First-principles data

Crystal	Symmetry	System	Theory	Remark	Result	expt.
ZnAlGaSe4	I-4	-	DFT (PBEsol)	-	static dielectric constant ε0 10.0	-
wurtzite BeO	P63mc	+3.6% shear strain between [11-20] and [0001]	DFT (PBEsol)	without LO-TO splitting	highest Γ-point phonon frequency 873 cm^-1	unstrained BeO (bromellite, P63mc): highest zone-centre phonon 1097 cm⁻¹ (Raman)
ordered In₀.₇₅Al₀.₂₅As	Pm	-	r2SCAN meta-GGA	-	⟨dNN⟩ (As site, 4-fold coordination) 2.598 Å	-
ZnCaBr₂	R3̄m	-	DFT (PBEsol)	-	theoretical minimum direct energy gap 2.588 eV	-
In₂K	Imma	-	DFT (PBEsol)	-	density of electronic states g(E) within roughly 0.2 eV on either side of the Fermi level 0.600 states/eV per atom	-
V₂ZrCN₂	Imm2	-	SOGGA	-	E_form -1.10 eV atom⁻¹	-
ZrNiZnAl	P-3m1	-	HSE06 hybrid DFT	-	E_form -0.47 eV atom⁻¹	-
B2 AlRh	-	-	TPSS	-	density of electronic states g(E) within roughly 0.2 eV on either side of the Fermi level 0.278 states/eV per atom; average vF 5.051 10⁵ m/s	-
TiWSi₂	Imm2	-	DFT (PBEsol)	-	volume 14.4 Å³/atom	-
NbTe₂IBr	P1̄	-	HSE06+D3(BJ)	-	volume 28.4 Å³/atom	-
Al₂RhMo₅	P4̄m2	-	DFT (PBEsol)	-	room-temperature resistivity 40.8 μΩ-cm	-
Zn₃PbTeSe₃	Pm	-	PET-MAD-S 1.6 (machine-learned potential)	-	frequency of the lowest Γ-point optical mode (negative values denote imaginary frequencies) 38.74 cm^-1	-
Co₂MoTa₃	Fmm2	-	r2SCAN meta-GGA	-	electron-phonon coupling constant λ 0.608; electron MFP at 300 K 2.664 nm	-
AuBaO₂	C2/m	-	PBEsol+D3	-	E_form -1.62 eV atom⁻¹	-
KCsGe₂F₆	Pm	-	HSE06 hybrid DFT	-	theoretical energy gap 5.00 eV	-
Ga₃Co₄Ge	P4/mmm	-	r2SCAN+rVV10	-	magnetization M 0.29 μ_B/atom	-
PtTiSi	P6̄2m	-	r2SCAN meta-GGA	-	E_form -1.03 eV atom⁻¹	-
MgCd3SeTe3	Pm	-	r2SCAN meta-GGA	-	theoretical energy gap 1.14 eV	-
Pt3Au2	P-3m1	-	HSE06 hybrid DFT	-	volume 16.1 Å³/atom	-
Ti2ZrNi4Sb4	I-42m	-	EV93	-	theoretical energy gap 0.75 eV	-
SnPtLaLi	F4̄3m	-	DFT (PBEsol)	doubtful	electron band mass 0.53 m0	-
B₃N₂P	I4̄m2	-	GFN1-xTB (tight binding)	-	polycrystalline shear modulus in the Voigt-Reuss-Hill approximation 231.2 GPa; Young's modulus (Voigt–Reuss–Hill average) 542.7 GPa; elastic modulus C11 621.2 GPa; elastic modulus C12 54.84 GPa; elastic modulus C13 151.3 GPa	-
AlGa₂PAs₂	I4̄m2	-	PBEsol+D3(BJ)+SOC	-	electron band mass 0.08 m0	-
GaIn₃Au₄O₈	P3̄m1	-	r2SCAN meta-GGA	-	ρ_calc 9.825 g/cm3; nearest-neighbor distance averaged over all atoms 2.079 Å; lattice parameter a 3.236 Å; c 24.79 Å; ⟨dNN⟩ (Au site, 2-fold coordination) 2.059 Å	-